{"compound": "a-Ga-Zn-O (cation ratio Ga:Zn = 1:1)", "system": "O atom (bonded to 3 Ga; to 2 Ga without the defect; 2.78 Å from the defect) at an O vacancy holding one H (charge -1; as H on metal; the missing O was bonded to 2 Ga and 1 Zn; nearest metals Zn at 1.7 Å, Ga at 1.7 Å, Ga at 2.1 Å, Zn at 3.4 Å and Ga at 3.5 Å)", "method": "r²SCAN", "remark": "not checked against measurements; a learned potential made the glass; metals trap two of the electrons; without the cell's charged background, about 0.2 eV higher per unit of positive charge; with the core hole its sign may differ", "O 1s XPS binding energy shift (initial-state approximation) referenced to the mean of all O sites in the defect-free film [eV]": -0.24, "initial-state chemical shift of the O 1s XPS binding energy from the same atom's defect-free value [eV]": 0.28}